DFT results

tetrataenite (FeNi) by HSE06 hybrid DFT (remark: doubtful: it includes the strain energy of another functional's geometry) => structural energy difference relative to the P42/mmc form 2.20 meV atom⁻¹
Ti2VAu [Ama2] by PBEsol+SOC (remark: doubtful: it includes the strain energy of another functional's geometry) => structural energy difference relative to the P42/mmc form -11.19 meV atom⁻¹
PtS [Fm-3m] by rSCAN (remark: doubtful: it includes the strain energy of another functional's geometry) => structural energy difference relative to the P42/mmc form 524.2 meV atom⁻¹